First-principles data

compound; system; method; remark; ¹⁷⁵Lu isotropic hyperfine coupling constant A_iso [MHz]; anisotropic ¹⁷⁵Lu hyperfine constant b (A∥ = a + 2b) [MHz]
baddeleyite-type HfO2; complex formed by interstitial Cu and a Lu dopant on a Hf site, charge +1, spin 1/2, about C1 symmetry, nucleus: Lu with 7 O at 2.14 to 2.32 Å, part of the defect, 2.99 Å from the atom with the most spin; PBEsol on HSE06 geometries; the isotropic part lacks core polarization; -9.31; 0.51